Tl₃TbAs₂O₆ (space group P3̄m1) was studied in r²SCAN, where its electron mass (in the ab plane) equals 2.3 m_e and its electron mass (along c) equals 3.4 m_e.